DFT results

r2SCAN meta-GGA run on HfGeO4 in P-42_1m finished: calculated energy gap = 3.25 eV
HSE06@PBE run on WMo3S8 in Pmm2 finished: calculated energy gap = 1.26 eV
HSE06@PBE run on YTaO4 in P2_1, -2% equibiaxial strain in (001) finished: calculated energy gap = 5.17 eV [measured: unstrained YTaO4 (phase not stated): optical gap 5.2 eV (luminescence excitation spectrum)]
PBE+D3(BJ) run on ScB3N4 in Imm2 finished: average volume per atom = 10.4 A^3/atom